Compound & Space group & Method & Result \\
\hline
BaAg$_{3}$Sn$_{2}$ & C2/m & DFT (r2SCAN) & average Bader volume per Ba atom 29.6 Å³; average Bader volume per Ag atom 22.2 Å³; average Bader volume per Sn atom 29.7 Å³ \\
Sc$_{6}$NS$_{2}$ & P2$_{1}$/c & DFT (r2SCAN) & calculated E$_{gap}$ 0.0 eV \\
Tl$_{3}$Ba$_{2}$PaS$_{6}$ & C2/m & r²SCAN+rVV10 & principal component of the electric field gradient at the barium site 7.07 ×10²¹ V/m²; electric field gradient asymmetry η at the barium nucleus 0.36; Ba quadrupolar coupling constant C$_{Q}$ (absolute value) 40.3 MHz; highest pure quadrupole resonance frequency of barium 20.6 MHz; principal component of the electric field gradient at the protactinium site 8.04 ×10²¹ V/m²; electric field gradient asymmetry η at the protactinium nucleus 0.01 \\
Sc$_{3}$Zn$_{3}$O & Fd$\bar{3}$m & DFT (r2SCAN) & number of interstitial electrons per formula unit 0.24 \\
MgAg$_{4}$Al$_{2}$ & I4/mmm & DFT (r2SCAN) & average Bader volume per Mg atom 6.1 Å³; average Bader volume per Ag atom 24.4 Å³; average Bader volume per Al atom 11.1 Å³ \\
KAtF$_{2}$ & R$\bar{3}$m & DFT (r2SCAN) & average Bader volume per K atom 21.2 Å³; average Bader volume per At atom 47.5 Å³; average Bader volume per F atom 17.5 Å³ \\
ZnFe$_{2}$O$_{4}$ & R3m & r²SCAN+U & nearest-neighbour Fe–O distance 1.90 Å; nearest-neighbour Zn–O distance 1.95 Å \\
Ce$_{2}$CmN$_{3}$ & Immm & DFT (r2SCAN) & partial DOS of Ce 5d states at E$_{F}$ per eV and Ce atom 0.18; partial DOS of Ce 4f states at E$_{F}$ per eV and Ce atom 1.48; Fermi-level density of states projected onto Cm 6d orbitals (eV⁻¹ per Cm atom) 0.20; Fermi-level density of states projected onto Cm 5f orbitals (eV⁻¹ per Cm atom) 0.067; partial DOS of N 2p states at E$_{F}$ per eV and N atom 0.030 \\
Pb$_{3}$AtBr$_{5}$ & C2/m & r²SCAN+rVV10 & volume 39 Å3/atom \\
NaScGa$_{2}$Cl$_{6}$ & P2$_{1}$/c & r²SCAN+rVV10 & per-atom electron population of the occupied Sc(3d) states 1.5; per-atom electron population of the occupied Ga(4s) states 1.9; occupied Ga 4s band center relative to the valence band maximum -2.40 eV; per-atom electron population of the occupied Ga(4p) states 0.8; per-atom electron population of the occupied Cl(3p) states 5.5; occupied Cl 3p band center relative to the valence band maximum -2.51 eV \\
YIrCu & Imma & DFT (r2SCAN) & imaginary part of the interband dielectric function at 0.5 eV 48; imaginary part of the interband dielectric function at 0.75 eV 59; imaginary part of the interband dielectric function at 1 eV 42; imaginary part of the interband dielectric function at 1.25 eV 26; imaginary part of the interband dielectric function at 1.5 eV 28; imaginary part of the interband dielectric function at 2 eV 27 \\
MgCm2IrO6 & P21/c & DFT (r2SCAN) & calculated E$_{g}$ (insulating spin channel) 3.00 eV \\
Ca3Rh4Sn2 & C2/m & DFT (r2SCAN) & bandgap calculated with spin–orbit coupling (SOC) 0.00 eV \\
Na$_{4}$EuSi$_{2}$Se$_{6}$ & C2 & r²SCAN+rVV10 shifted to the HSE06 gap & n$_{∞}$ 2.12; electronic contribution to the dielectric constant 4.48; 589 nm refractive index 2.21; optical birefringence (λ → ∞) 0.128; birefringence at 589 nm 0.161; photon energy hν at the 1 per micron onset of direct absorption 2.68 eV \\
KFeAlF$_{6}$ & C2/c & r²SCAN+U & per-atom electron population of the occupied K(3p) states 6.0; occupied K 3p band center relative to the valence band maximum -12.38 eV; per-atom electron population of the occupied Fe(3d) states 6.1; occupied Fe 3d band center relative to the valence band maximum -3.29 eV; per-atom electron population of the occupied Al(3p) states 0.5; occupied Al 3p band center relative to the valence band maximum -6.45 eV \\
Ca4Ir6O19 & I23 & hybrid DFT (HSE06) & max. abs. magnetic moment per Ir atom (within atomic spheres) 0.72 μB; max. abs. magnetic moment per O atom (within atomic spheres) 0.23 μB \\